First-principles data

[PBEsol] alpha-Ta2C (P-3m1): unit cell dimension a = 3.095 Å, length of lattice vector c = 4.921 Å, mass density = 15.21 g cm⁻³, nearest-neighbor distance averaged over all atoms = 2.178 Å, shortest Ta–neighbor distance in the first coordination shell = 2.178 Å, maximum distance from Ta to its first-shell neighbors = 2.178 Å; vs experiment: a = 3.094, c = 4.918 Å, density = 15.1 g/cm³ (298 K)
[HSE06] InSc2N3 (P3m1): computed band gap = 2.73 eV
[HSE06] rock-salt BaS (Fm-3m, cubic): computed band gap = 3.10 eV; vs experiment: band gap = 3.78 eV
[rSCAN] CsCl-type CaHg (Pm-3m, cubic): D(E) averaged from about 0.2 eV below to about 0.2 eV above E_F = 0.543 states/eV per atom, Fermi-surface average of v_F = 8.444 10⁵ m/s
[PBEsol] rock-salt ZrC, -1.5% biaxial strain in the (001) plane: bulk resistivity × MFP, c direction = 30.30 10⁻¹⁶ Ω m², strain energy E_s = 10.50 meV atom⁻¹, mean in-plane stress σ_∥ (positive = tensile) = -9.147 GPa
[HSE06@PBE] Al3AsSb2 (P3m1, trigonal), +3% uniaxial strain along [0001]: computed smallest direct gap = 0.975 eV
[HSE06@PBE] rock-salt LiCl (Fm-3m, cubic): computed smallest direct gap = 7.874 eV; vs experiment: band gap = 9.5 eV (NaCl structure, approximate value)
[PBEsol] full-Heusler LuPd2Sn: incompressibility = 133 GPa
[PBEsol] Heusler ZrPd2Al (Fm-3m, cubic) (remark: without LO-TO splitting): maximum zone-center phonon frequency (no LO-TO splitting) = 243 cm⁻¹
[PBEsol] AlBAs2 (P-4m2) (remark: doubtful): electron effective mass m* = 0.42 m0
[PBEsol] TaNb (Pm-3m, cubic), on the lattice of TaMo: nearest-neighbor distance averaged over all atoms = 2.768 Å, average nearest-neighbor distance at the 8-coordinate Nb site = 2.768 Å
[PET-OMAD-S (machine-learned potential)] D022 VAl3 (remark: without LO-TO splitting): maximum zone-center phonon frequency (no LO-TO splitting) = 380 cm⁻¹